r2SCAN run on monoclinic Pd7Ca3Si4 (C2/m, no. 12), (112) surface, PdSi2 termination above Pd finished: specific surface energy = 1.09 J/m²
r2SCAN run on orthorhombic Sn2RhCa (Cmcm, no. 63), (001) surface, Sn termination above CaRh finished: specific surface energy = 0.96 J/m²
r2SCAN run on orthorhombic distrontium germanide, (101) surface, SrGe termination above Sr finished: specific surface energy = 0.74 J/m²
r²SCAN+rVV10 run on monoclinic ScYSrTe4 (P2/m, no. 10), (001) surface, a half-occupied layer of Sr termination above 2 Te finished: specific surface energy = 0.55 J/m²
r²SCAN+rVV10 run on orthorhombic Rb2S3 (rubidium trisulfide) (Cmc2_1, no. 36), (010) surface, Rb termination above Rb and 2 S finished: specific surface energy = 0.37 J/m²
r²SCAN+U run on tetragonal MnSr2TeO6 (I4/m, no. 87), (101) surface, a half-occupied layer of Mn termination above O finished: specific surface energy = 1.16 J/m²
r2SCAN run on cubic SnS2 (tin disulfide) (Fd-3m, no. 227), (111) surface, a half-occupied layer of Sn termination above 4 S finished: specific surface energy = 0.39 J/m²
r2SCAN run on PbZrF6 (Cmme), (001) surface, ending in Pb over 4 F finished: specific surface energy = 0.39 J/m²
r2SCAN run on pyrite-type rhodium diselenide, (100) surface, Se termination above Rh finished: specific surface energy = 0.43 J/m²
r2SCAN run on cubic SnDy3C (Pm-3m, no. 221), (110) surface, a half-occupied layer of Dy termination above DySnC finished: specific surface energy = 1.34 J/m²
r2SCAN run on monoclinic Ag2Ca6Sr (C2/m, no. 12), (20-1) surface, Ca termination above Ca and Ca finished: specific surface energy = 0.47 J/m²
r2SCAN run on orthorhombic Al3Zn5 (Cmmm, no. 65), (221) surface, Al3Zn5 termination above Al3Zn5 finished: specific surface energy = 0.66 J/m²